Computed values

DFT-HSE06 gives the (1 0 0) surface plane of RbSr2TaO5 (Immm) (8.0 Å thin film) a mean distance to the nearest neighbour of 2.165 Å, a distance between the film's outermost nuclei of 6.399 Å and a shortest distance between two atoms of 1.864 Å.

DFT-r2SCAN predicts that the (0 0 1) surface plane of ordered Sb2Se1.5Te1.5 (Immm) (10.8 Å thin film) has a mean distance to the nearest neighbour of 2.901 Å, a distance between the film's outermost nuclei of 8.690 Å and a shortest distance between two atoms of 2.792 Å.

DFT-r2SCAN gives the (1 1 0) surface plane of PtAg2Cu3 (Pmmm) (6.6 Å thin film) a mean distance to the nearest neighbour of 2.572 Å, a distance between the film's outermost nuclei of 4.740 Å and a shortest distance between two atoms of 2.478 Å.

DFT-r2SCAN predicts that the (0 1 0) surface plane of Sc3Co2Si4 (C2/m) (5.8 Å thin film) has a mean distance to the nearest neighbour of 2.399 Å, a distance between the film's outermost nuclei of 4.126 Å and a shortest distance between two atoms of 2.140 Å.

DFT-r2SCAN gives the (10-10) surface plane of Ti4In3 (P63/m) (13.8 Å thin film) a mean distance to the nearest neighbour of 2.811 Å, a distance between the film's outermost nuclei of 12.93 Å and a shortest distance between two atoms of 2.726 Å.

DFT-HSE06 predicts that the (1 0 0) surface plane of Sr2CeO4 (distrontium cerate) (Pbam) (12.1 Å thin film) has a mean distance to the nearest neighbour of 2.281 Å, a distance between the film's outermost nuclei of 11.34 Å and a shortest distance between two atoms of 2.053 Å.

DFT-r2SCAN gives the (11-20) surface plane of Ti3WAl2C2 (P3m1) (6.0 Å thin film) a mean distance to the nearest neighbour of 2.194 Å, a distance between the film's outermost nuclei of 4.642 Å and a shortest distance between two atoms of 1.972 Å.

DFT-PBEsol predicts that the (0 0 1) surface plane of EuIrSn2 (Cmcm) (15.0 Å thin film) has a mean distance to the nearest neighbour of 2.781 Å, a distance between the film's outermost nuclei of 14.03 Å and a shortest distance between two atoms of 2.672 Å.

DFT-r2SCAN predicts that the (1 0 0) surface plane of YGeS (I4/mmm) (5.6 Å thin film) has a mean distance to the nearest neighbour of 2.636 Å, a distance between the film's outermost nuclei of 4.064 Å and a shortest distance between two atoms of 2.461 Å.

DFT-r2SCAN predicts that the (1 0 0) surface plane of In4GaAs2Sb3 (Imm2) (8.9 Å thin film) has a mean distance to the nearest neighbour of 2.662 Å, a distance between the film's outermost nuclei of 8.180 Å and a shortest distance between two atoms of 2.438 Å.

HSE06+D3 gives a free-standing 2D crystal of SbAsTe3 (Pnma) (2-layer stack) a mean distance to the nearest neighbour of 2.802 Å, a height between the outermost atoms of 13.97 Å and a mean spacing of the layers of 7.548 Å.

DFT-r2SCAN gives the (1 0 0) surface plane of TiVGe (Pnma) (13.2 Å thin film) a mean distance to the nearest neighbour of 2.515 Å, a distance between the film's outermost nuclei of 11.86 Å and a shortest distance between two atoms of 2.391 Å.

DFT-r2SCAN predicts that the (0 0 1) surface plane of Pt4In (Imma) (13.9 Å thin film) has a mean distance to the nearest neighbour of 2.695 Å, a distance between the film's outermost nuclei of 12.25 Å and a shortest distance between two atoms of 2.637 Å.

DFT-r2SCAN predicts that the (1 0 0) surface plane of InGaBSb3 (Imm2) (8.3 Å thin film) has a mean distance to the nearest neighbour of 2.507 Å, a distance between the film's outermost nuclei of 6.788 Å and a shortest distance between two atoms of 2.254 Å.

DFT-r2SCAN gives the (1 0 0) surface plane of CaAuZn3 (I4mm) (8.1 Å thin film) a mean distance to the nearest neighbour of 2.633 Å, a distance between the film's outermost nuclei of 6.211 Å and a shortest distance between two atoms of 2.502 Å.

DFT-PBEsol gives a (100)-oriented slab of Ba6CaMg (~10 Å slab cut parallel to {110} of the tetragonal parent structure, with Eu occupying the outermost Ca sites) a mean distance to the nearest neighbour of 3.842 Å, a height between the outermost atoms of 6.746 Å and a distance from a replaced site to the nearest atom of the rest of the film of 3.853 Å.

DFT-r2SCAN predicts that the (1 0 0) surface plane of CaRhAsF (P4/nmm) (10.0 Å thin film) has a mean distance to the nearest neighbour of 2.340 Å, a distance between the film's outermost nuclei of 8.599 Å and a shortest distance between two atoms of 2.302 Å.

DFT-HSE06 predicts that the (0 1 0) surface plane of Fr2Zn2Te3 (C2/m) (6.7 Å thin film) has a mean distance to the nearest neighbour of 2.900 Å, a distance between the film's outermost nuclei of 5.443 Å and a shortest distance between two atoms of 2.550 Å.

DFT-r2SCAN gives the (10-10) surface plane of Pd2AuCuSn4 (P-3m1) (10.7 Å thin film) a mean distance to the nearest neighbour of 2.674 Å, a distance between the film's outermost nuclei of 9.386 Å and a shortest distance between two atoms of 2.627 Å.

DFT-r2SCAN gives the (100) surface of CoPTe (Pca21) (11.6 Å film) a mean distance to the nearest neighbour of 2.305 Å, a distance between the film's outermost nuclei of 10.38 Å and a shortest distance between two atoms of 2.133 Å.

DFT-r2SCAN predicts that the (0001) surface of In2Te (P-3m1) (11.0 Å film) has a mean distance to the nearest neighbour of 3.142 Å, a distance between the film's outermost nuclei of 9.136 Å and a shortest distance between two atoms of 3.130 Å.

DFT-r2SCAN gives the (1 0 0) surface plane of Nb2CuSi2 (Immm) (3.7 Å thin film) a mean distance to the nearest neighbour of 2.441 Å, a distance between the film's outermost nuclei of 2.097 Å and a shortest distance between two atoms of 2.369 Å.

DFT-PBEsol gives a (010)-oriented slab of Ti3Ir2NiIn2Al (slab thickness of about 13 Å, indexed in the ordered cell, In atoms nearest the surface replaced with Pb) a mean distance to the nearest neighbour of 2.547 Å, a height between the outermost atoms of 10.88 Å and a distance from a replaced site to the nearest atom of the rest of the film of 2.819 Å.

DFT-HSE06 gives the (10-11) surface of ilmenite-type ZnGeO3 (R-3) (8.2 Å film) a mean distance to the nearest neighbour of 1.811 Å, a distance between the film's outermost nuclei of 8.080 Å and a shortest distance between two atoms of 1.705 Å.

DFT-r2SCAN predicts that the (0 0 1) surface plane of SrPt4Ga2 (P42/mnm) (8.0 Å thin film) has a mean distance to the nearest neighbour of 2.588 Å, a distance between the film's outermost nuclei of 6.217 Å and a shortest distance between two atoms of 2.460 Å.

DFT-r2SCAN predicts that the (1 0 1) surface plane of ZrW4Mo5 (P4/mmm) (12.4 Å thin film) has a mean distance to the nearest neighbour of 2.656 Å, a distance between the film's outermost nuclei of 11.63 Å and a shortest distance between two atoms of 2.500 Å.

DFT-r2SCAN predicts that the (0 0 1) surface plane of ordered Ta0.25Nb0.75O2 (Immm) (10.5 Å thin film) has a mean distance to the nearest neighbour of 1.959 Å, a distance between the film's outermost nuclei of 9.508 Å and a shortest distance between two atoms of 1.843 Å.

DFT-r2SCAN gives the (11-20) surface of NbPtCu (P-6m2) (10.8 Å film) a mean distance to the nearest neighbour of 2.582 Å, a distance between the film's outermost nuclei of 9.060 Å and a shortest distance between two atoms of 2.480 Å.

DFT-PBEsol predicts that the (1 1 0) surface plane of V3Fe2 (P4/mmm) (6.1 Å thin film) has a mean distance to the nearest neighbour of 2.391 Å, a distance between the film's outermost nuclei of 4.207 Å and a shortest distance between two atoms of 2.288 Å.

DFT-r2SCAN predicts that the (100) surface of ScPtCu (I4mm) (8.4 Å film) has a mean distance to the nearest neighbour of 2.655 Å, a distance between the film's outermost nuclei of 6.592 Å and a shortest distance between two atoms of 2.627 Å.

DFT-r2SCAN predicts that the (0001) surface plane of TaSn2 (P6422) (12.3 Å thin film) has a mean distance to the nearest neighbour of 2.826 Å, a distance between the film's outermost nuclei of 10.33 Å and a shortest distance between two atoms of 2.739 Å.

DFT-HSE06 predicts that the (1 0 0) surface plane of ordered Mg0.5Zn0.5Se (Pmn21) (8.2 Å thin film) has a mean distance to the nearest neighbour of 2.447 Å, a distance between the film's outermost nuclei of 6.584 Å and a shortest distance between two atoms of 2.391 Å.